CsNi₃Sc₁₂Ge₃Te₁₂ [P-62m]
functional: DFT (r2SCAN)
shear modulus G: 16 GPa
modulus of elasticity in tension: 41 GPa

KNiCu₅AlAs₂ [R3m]
functional: DFT (r2SCAN)
shear modulus G: 31 GPa
modulus of elasticity in tension: 81 GPa

YNi₂Ge₂ [I4/mmm]
functional: r2SCAN+U
shear modulus G: 55 GPa
modulus of elasticity in tension: 145 GPa

Ca₂MnIn₂As₂Te₂ [P6₃/mmc]
functional: r2SCAN+rVV10
shear modulus G: 32 GPa
modulus of elasticity in tension: 79 GPa

ScAl₂N₃ [Immm]
functional: DFT (r2SCAN)
shear modulus G: 179 GPa
modulus of elasticity in tension: 432 GPa

Ag₆Ge₂SiS₉ [Cc]
functional: r2SCAN+rVV10
shear modulus G: 18 GPa
modulus of elasticity in tension: 47 GPa

ErPt₃Ga₂ [P6₃/mmc]
functional: DFT (r2SCAN)
shear modulus G: 63 GPa
modulus of elasticity in tension: 168 GPa

Ba₂BiCuO₆ [Fm-3m]
functional: r2SCAN+U
shear modulus G: 75 GPa
modulus of elasticity in tension: 188 GPa

WMoO₆ [Pc]
functional: DFT (r2SCAN)
shear modulus G: 41 GPa
modulus of elasticity in tension: 93 GPa

KNaCa2Gd4Al2Ti2O16 [Cmm2]
functional: DFT (r2SCAN)
shear modulus G: 56 GPa
modulus of elasticity in tension: 145 GPa

W3Ge [P4/nmm]
functional: DFT (r2SCAN)
shear modulus G: 162 GPa
modulus of elasticity in tension: 403 GPa

Fe₂W₄O₁₁Te₂ [Cmmm]
functional: DFT (r2SCAN)
shear modulus G: 65 GPa
modulus of elasticity in tension: 165 GPa

CuAlSi₂N₄ [Pc]
functional: DFT (r2SCAN)
shear modulus G: 131 GPa
modulus of elasticity in tension: 331 GPa

Hf₅Ge₃B [P6₃/mcm]
functional: DFT-PBEsol
shear modulus G: 104 GPa
modulus of elasticity in tension: 255 GPa

Magnéli phase V5O9 [P-1]
functional: DFT (r2SCAN)
shear modulus G: 97 GPa
modulus of elasticity in tension: 252 GPa

LiNi₂Si [Fm-3m]
functional: DFT (r2SCAN)
shear modulus G: 68.9 GPa
modulus of elasticity in tension: 182 GPa

VW₄Sb [P4/nmm]
functional: DFT (r2SCAN)
shear modulus G: 50 GPa
modulus of elasticity in tension: 130 GPa

GdBi15Te16Se16 [P1]
functional: r2SCAN+rVV10
shear modulus G: 13 GPa
modulus of elasticity in tension: 34 GPa

Ca₇Mg₂Sb₂Te₆ [R-3m]
functional: r2SCAN+rVV10
shear modulus G: 22 GPa
modulus of elasticity in tension: 55 GPa

Ni₁₂Zn₄C₃ [Im-3m]
functional: DFT (r2SCAN)
shear modulus G: 77 GPa
modulus of elasticity in tension: 206 GPa

TaMnCo₂Sb₂ [I-42d]
functional: DFT (r2SCAN)
shear modulus G: 75 GPa
modulus of elasticity in tension: 193 GPa

Pd₄Ge₃As₉ [R3]
functional: DFT (r2SCAN)
shear modulus G: 53 GPa
modulus of elasticity in tension: 136 GPa

FeB₇As₈O₃₂ [I-4]
functional: r2SCAN+U
shear modulus G: 38 GPa
modulus of elasticity in tension: 92 GPa

InSn₂Sb [R3m]
functional: r2SCAN+rVV10
shear modulus G: 24 GPa
modulus of elasticity in tension: 61 GPa

Ge₂NbOF₇ [P2₁]
functional: r2SCAN+rVV10
shear modulus G: 15 GPa
modulus of elasticity in tension: 38 GPa

CsTa₈Ga₂Sb₄ [P4/mmm]
functional: DFT (r2SCAN)
shear modulus G: 31 GPa
modulus of elasticity in tension: 79 GPa

V₃Ni₉Cu₂Zn₂ [P2₁/m]
functional: DFT (r2SCAN)
shear modulus G: 85 GPa
modulus of elasticity in tension: 224 GPa

LiTlMgZnS4 [I-4]
functional: r2SCAN+rVV10
shear modulus G: 20 GPa
modulus of elasticity in tension: 54 GPa

La₃Pd₂ [R-3]
functional: DFT (r2SCAN)
shear modulus G: 5 GPa
modulus of elasticity in tension: 16 GPa

Li₅Au₄ [P-3m1]
functional: DFT (LDA)
shear modulus G: 20 GPa
modulus of elasticity in tension: 54 GPa

CsLaTe₂ [Pmmn]
functional: r2SCAN+rVV10
shear modulus G: 10 GPa
modulus of elasticity in tension: 27 GPa

Ba₂Th₃Sn₃C [P6₃/mcm]
functional: DFT (r2SCAN)
shear modulus G: 21 GPa
modulus of elasticity in tension: 55 GPa